Formula  System  Functional  Remark  Result
step with initial state cyclo[CCCHCHCCHCHCH]* and final state CHCHCCCHCHCCH* on Rh (100)  -  optB88-vdW//rev-vdW-DF2  the same calculation in rev-vdW-DF2 missed its lab check  transition-state energy relative to the adsorbed reactant 0.92 eV
elementary step SiH(CH3)3* → SiH(CH3)2* + CH3* on Mo(110) in the presence of 7.1 preadsorbed CH3 per nm²  slab cell with a surface area of 1.12 nm²  RPBE//rev-vdW-DF2  the layer rearranges into a higher form than its reference, and a lower one may exist; only an estimate, as no saddle converged; the reactant is unbound in this method, so this means little  transition-state energy relative to the adsorbed reactant 3.49 eV
dissociation of adsorbed AlH(CH3)2 into adsorbed Al(CH3)2 and H on CH3-precovered Al/Rh-terminated RhAl(110) (7.9 CH3/nm²)  slab cell with a surface area of 1.01 nm²  RPBE//rev-vdW-DF2  the surface itself rearranges; the layer rearranges into a higher form than its reference, and a lower one may exist  transition-state energy relative to the adsorbed reactant 1.17 eV; activation barrier for the back reaction starting from separately adsorbed products 0.54 eV
reaction NiCpN* → Ni(Cp)* + N* on Al-terminated Ni2Al3(10-11)  -  rev-vdW-DF2  this method missed its lab check  transition-state energy relative to the adsorbed reactant 0.46 eV
elementary step cyclo[CH2CH2CHCHCH2CHCHCH]* → cyclo[CCHCH2CH2CHCHCH2CH]* + H* on the Pt(111) surface  -  RPBE//rev-vdW-DF2  -  transition-state energy relative to the adsorbed reactant 0.76 eV
reaction Ni(tmeda)Cl2* → Ni(tmeda)Cl* + Cl* on Ni/Si-terminated NiSi(111) precovered with 5.2 CH3 per nm²  1.54 nm² cell, tmeda: tetramethylethylenediamine  optB88-vdW//rev-vdW-DF2  the same calculation in rev-vdW-DF2 missed its lab check on clean surfaces' barriers; DFT didn't follow the whole path  transition-state energy relative to the adsorbed reactant 0.99 eV; TS energy vs. gas-phase reactant 0.17 eV
Hf(NH)F3(a) → HfF3(a) + NH(a), HfN(100), Hf/N termination  -  RPBE//rev-vdW-DF2  -  transition-state energy relative to the adsorbed reactant 2.12 eV
reaction Ru(acac)2(CO)2* → Ru(CH3C(O)CC(CH3)O)(acac)(CO)2* + H* on Al-terminated RuAl(100) precovered with 1.9 acac per nm²  1.61 nm² cell, acac: acetylacetonate  RPBE//rev-vdW-DF2  an adsorbed state may be short-lived  transition-state energy relative to the adsorbed reactant 0.80 eV
the reaction TaH3Cp2* → TaH3(Cp)* + (Cp)* on N-terminated ε-TaN(10-11)  -  r²SCAN+rVV10//rev-vdW-DF2  the same calculation in rev-vdW-DF2 missed its lab check; an adsorbate's ring lies on the surface, and has nearly left its metal; it probably has a faster way to split  transition-state energy relative to the adsorbed reactant 0.58 eV
ScSi(010) surface reaction cyclo[CH2CH2CH2CH2CH2](ad) → cyclo[CH2CH2CH2CH2CH](ad) + H(ad) (Sc/Si-terminated, axis convention c < a < b)  -  optB88-vdW//rev-vdW-DF2  the same calculation in rev-vdW-DF2 missed its lab check  transition-state energy relative to the adsorbed reactant 1.08 eV; TS energy vs. gas-phase reactant 0.45 eV
elementary step MoO2Br2* → MoO2Br* + Br* on the Si termination of tetragonal MoSi2(112) at 8.1 nm⁻² Cl precoverage  slab cell with a surface area of 1.24 nm²  optB88-vdW//rev-vdW-DF2  the same calculation in rev-vdW-DF2 missed its lab check on clean surfaces' barriers; the surface itself rearranges; an adsorbed state may be short-lived; the layer has a lower arrangement that the search missed; the barrier may be far too high, as the path may not begin at the reactant's lowest pose; the saddle has no imaginary mode on a rigid slab; the layer rearranges into a higher form than its reference, and a lower one may exist; may include a further rebuilding of the surface  transition-state energy relative to the adsorbed reactant 1.57 eV
the reaction RhCl3* → RhCl2* + Cl* on Si-terminated MnP-type RhSi(011) (axes b < a < c) precovered with 7.6 Cl per nm²  1.58 nm² cell  optB88-vdW//rev-vdW-DF2  the same calculation in rev-vdW-DF2 missed its lab check on clean surfaces' barriers; the layer rearranges into a higher form than its reference, and a lower one may exist; an adsorbed state may be short-lived  transition-state energy relative to the adsorbed reactant 0.19 eV
reaction CH3CH2I* → C2H5* + I* on Ru(0001) precovered with 4.9 C2H5 per nm²  slab cell with a surface area of 1.02 nm²  optB88-vdW//rev-vdW-DF2  the same calculation in rev-vdW-DF2 missed its lab check on clean surfaces' barriers; the layer has a lower arrangement that the search missed; the program warned about an electronic state; the search may have missed a lower arrangement of the layer  transition-state energy relative to the adsorbed reactant 0.38 eV; activation barrier for the back reaction starting from separately adsorbed products 1.91 eV; transition-state energy relative to that on the clean surface, both referenced to the gas phase 0.76 eV
the reaction CH3CHCH2* → CH3CHCH* + H* on Si-terminated Mo5Si3(110)  -  RPBE//rev-vdW-DF2  -  transition-state energy relative to the adsorbed reactant 0.88 eV; TS energy vs. gas-phase reactant 0.19 eV
reaction Si3H8* → SiH3SiH2* + SiH3* on Si-terminated IrSi(011) (axes b < a < c) precovered with 8.9 Cl per nm²  slab cell with a surface area of 1.57 nm²  r²SCAN+rVV10//rev-vdW-DF2  the same calculation in rev-vdW-DF2 missed its lab check on clean surfaces' barriers; only an estimate, as no saddle converged  transition-state energy relative to the adsorbed reactant 2.80 eV; activation barrier for the back reaction starting from separately adsorbed products 5.52 eV; TS energy vs. gas-phase reactant 2.44 eV
reaction TiCpCl* → TiCl* + (Cp)* on Si/Ti-terminated Ti5Si3(0001)  -  rev-vdW-DF2  this method missed its lab check; the program warned about an electronic state; the saddle has no imaginary mode on a rigid slab  transition-state energy relative to the adsorbed reactant 0.69 eV
decomposition of SiCl4* to SiCl3* + Cl* on Ru/Si-terminated RuSi(110) in the CsCl structure type, preloaded with 12.3 F/nm²  slab cell with a surface area of 0.97 nm²  rev-vdW-DF2  this method missed its lab check on clean surfaces' barriers; the surface itself rearranges; the layer rearranges into a lower form than its reference; an adsorbed state may be short-lived; the layer has a lower arrangement that the search missed; counts from the reactant's rearranged layer; the top may be too high, as its layer is in a higher form than the reactant's; may include a further rebuilding of the surface; only an estimate, as no saddle converged; DFT didn't follow the whole path  transition-state energy relative to the adsorbed reactant 3.31 eV
hydrogen loss from adsorbed CH3CH (CH3CH* → CH2CH* + H*) on the Si/Ti-terminated C54-TiSi2(131) slab with bulk axes a < b < c  -  r²SCAN+rVV10//rev-vdW-DF2  the same calculation in rev-vdW-DF2 missed its lab check  transition-state energy relative to the adsorbed reactant 0.73 eV
the reaction Al(acac)(CH3)* → Al(acac)* + CH3* on Al-terminated NiAl(100)  acac: acetylacetonate  r²SCAN+rVV10//rev-vdW-DF2  the same calculation in rev-vdW-DF2 missed its lab check  transition-state energy relative to the adsorbed reactant 1.42 eV
transfer of H from adsorbed Ir(Me-amd)(CO)2 to the surface, giving Ir(CH3NC(CH3)NCH2)(CO)2* and H*, on Ir(111) carrying 11.2 Al per nm²  1.61 nm² cell, Me-amd: N,N'-dimethylacetamidinate  rev-vdW-DF2  this method missed its lab check on clean surfaces' barriers; the surface itself rearranges; an adsorbed state may be short-lived; the barrier may be far too high, as the path may not begin at the reactant's lowest pose; the search may have missed a lower arrangement of the layer; only an estimate, as no saddle converged  transition-state energy relative to the adsorbed reactant 1.43 eV
the reaction CoCp(CO)2* → Co(cyclo[CCHCHCHCH])(CO)2* + H* on Si-terminated CoSi2(111) precovered with 3.4 (Cp) per nm²  1.49 nm² cell  r²SCAN+rVV10//rev-vdW-DF2  the same calculation in rev-vdW-DF2 missed its lab check on clean surfaces' barriers; the barrier may be far too high, as the path may not begin at the reactant's lowest pose; the surface itself rearranges; the layer rearranges into a higher form than its reference, and a lower one may exist; the search may have missed a lower arrangement of the layer  transition-state energy relative to the adsorbed reactant 1.84 eV; TS energy vs. gas-phase reactant 1.07 eV
the reaction SiH3N(CH3)2* → SiH2N(CH3)2* + H* on Si-terminated TaSi2(10-12) precovered with 17.7 Ta per nm²  1.53 nm² cell  optB88-vdW//rev-vdW-DF2  the same calculation in rev-vdW-DF2 missed its lab check on clean surfaces' barriers; an adsorbed state may be short-lived; it may split as it lands; the layer has a lower arrangement that the search missed  transition-state energy relative to the adsorbed reactant 0.23 eV
the reaction SiHCH3* → CH3* + SiH* on Si-terminated HfSi(210) (axes b < c < a)  -  r²SCAN+rVV10//rev-vdW-DF2  the same calculation in rev-vdW-DF2 missed its lab check  transition-state energy relative to the adsorbed reactant 1.13 eV
Al(C2H5)3* dissociation to Al(C2H5)2* and C2H5* on Al–Co-terminated CoAl(110) with an adlayer of 14.3 Al atoms nm⁻²  slab cell with a surface area of 0.91 nm²  RPBE//rev-vdW-DF2  an adsorbed state may be short-lived; it may split as it lands; the saddle has no imaginary mode on a rigid slab; the top lies below the separated reactants or products  transition-state energy relative to the adsorbed reactant -0.01 eV
reaction Zr(CH3O)(MeCp)2(CH3)* → Zr(cyclo[C(CH2)CHCHCHCH])(CH3O)(MeCp)(CH3)* + H* on Si-terminated ZrSi2(021) (axes c < a < b)  -  optB88-vdW//rev-vdW-DF2  the same calculation in rev-vdW-DF2 missed its lab check  transition-state energy relative to the adsorbed reactant 1.46 eV; TS energy vs. gas-phase reactant -0.05 eV
the reaction HI* → H* + I* on Si-terminated NbSi2(10-12) precovered with 5.2 I per nm²  1.53 nm² cell  RPBE//rev-vdW-DF2  the surface itself rearranges; the saddle is mainly another motion than the bond's breaking  transition-state energy relative to the adsorbed reactant 0.22 eV; activation barrier for the back reaction starting from separately adsorbed products 1.31 eV; transition-state energy relative to that on the clean surface, both referenced to the gas phase -0.02 eV
reaction CH3CCH2* → CH3C* + CH2* on Al/Cu-terminated θ-CuAl2(101)  -  RPBE//rev-vdW-DF2  -  transition-state energy relative to the adsorbed reactant 1.61 eV
reaction acac* → CH3C(CH)O* + CH3CO* on Al/Cu-terminated η2-CuAl(001) (axes b < c < a)  acac: acetylacetonate  optB88-vdW//rev-vdW-DF2  the same calculation in rev-vdW-DF2 missed its lab check  transition-state energy relative to the adsorbed reactant 0.38 eV
the reaction Al(CH3)2F* → Al(CH3)F* + CH3* on Al-terminated D023-ZrAl3(110)  -  RPBE//rev-vdW-DF2  -  transition-state energy relative to the adsorbed reactant 0.00 eV; TS energy vs. gas-phase reactant -0.78 eV
the reaction Al(CH3CH(CH2)CH3)3* → Al(CH3CH(CH2)CH3)2* + CH3CH(CH2)CH3* on Al/Sc-terminated Al3Sc(111) precovered with 6.9 Br per nm²  2.03 nm² cell  optB88-vdW//rev-vdW-DF2  the same calculation in rev-vdW-DF2 missed its lab check on clean surfaces' barriers  transition-state energy relative to the adsorbed reactant 1.11 eV; TS energy vs. gas-phase reactant 0.04 eV
elementary step SiH4* → SiH3* + H* on the Si termination of tetragonal WSi2(112) at 6.4 nm⁻² Br precoverage  slab cell with a surface area of 1.24 nm²  optB88-vdW//rev-vdW-DF2  the same calculation in rev-vdW-DF2 missed its lab check on clean surfaces' barriers; the surface itself rearranges; the layer has a lower arrangement that the search missed  transition-state energy relative to the adsorbed reactant 0.84 eV